First-principles data

| Crystal | Method | Remark | Energy of the substitutional Ti above the most stable state of Ti there [eV] | Energy of the pair of substitutional Ti and a vacancy on Mo sites above the most stable state of Ti there [eV] |
|---|---|---|---|---|
| Ti diffusion along the Σ3 (110) twist grain boundary in bcc Mo | RPBE | the same calculation in r2SCAN missed its lab check | 0.00 | 2.44 |